Calculated properties

Compound	Symmetry	Method	Sc 3d contribution to N(E_F) in states per eV per Sc atom	Ni 3d contribution to N(E_F) in states per eV per Ni atom	Ge 4s contribution to N(E_F) in states per eV per Ge atom	Ge 4p contribution to N(E_F) in states per eV per Ge atom
Sc9Ni5Ge8	Immm	DFT (r2SCAN)	0.66	0.37	0.012	0.17